First-principles data

According to r2SCAN-D4//PBE0-D3(BJ), the gas-phase reaction SbPhCl2 → SbCl2 + Ph (remark: not checked against measurements) has a bond dissociation enthalpy at 298 K of 260.0 kJ/mol.

At the ωB97M(2)//PBE0-D3(BJ) level, the gas-phase reaction GaMe2(CF3) → GaMe2 + CF3 (remark: not checked against measurements) shows a bond dissociation enthalpy at 298 K of 324.5 kJ/mol.

According to PBE0-D3(BJ), the gas-phase reaction Hf(OMe)4(AsH3) → Hf(OMe)4 + AsH3 (remark: not checked against measurements) has a bond dissociation enthalpy at 298 K of 11.3 kJ/mol and a reaction entropy at 298 K and 1 bar of 107 J/(mol K).

According to r2SCAN-D4//PBE0-D3(BJ), the gas-phase reaction Ca(mmp)2 → Ca(mmp) + mmp (mmp: 1-methoxy-2-methyl-2-propoxo) (remark: not checked against measurements) has a bond dissociation enthalpy at 298 K of 429.7 kJ/mol.

At the PBE0-D3(BJ) level, the gas-phase reaction GeMeF3 → GeMeF2 + F shows a bond dissociation enthalpy at 298 K of 522.9 kJ/mol and a reaction entropy at 298 K and 1 bar of 153 J/(mol K).

At the PBE0-D3(BJ) level, the gas-phase reaction GeCl2(OMe2) → GeCl2 + Me2O (remark: not checked against measurements) shows a bond dissociation enthalpy at 298 K of 61.7 kJ/mol and a reaction entropy at 298 K and 1 bar of 147 J/(mol K).

At the ωB97M-V//PBE0-D3(BJ) level, the gas-phase reaction CuCp(CNMe) → CuCp + CNMe (CNMe: methyl isocyanide) (remark: this method missed its lab check; unsure, as CCSD(T) disagrees) shows a bond dissociation enthalpy at 298 K of 194.9 kJ/mol, a Gibbs energy of reaction at 298 K and 1 bar of 156 kJ/mol, a Gibbs energy of reaction at 500 K and 1 bar of 127 kJ/mol and a Gibbs energy of reaction at 700 K and 1 bar of 98 kJ/mol.

At the r2SCAN-D4//PBE0-D3(BJ) level, the gas-phase reaction V(NtBu)Cl3 → V(NtBu)Cl2 + Cl shows a bond dissociation enthalpy at 298 K of 371.6 kJ/mol.